## Co3Ru (Pm-3m)
r²SCAN results
remark: doubtful: it includes the strain energy of another functional's geometry
energy of mixing from Co and Ru in the Fm-3m structure: 116.8 meV/atom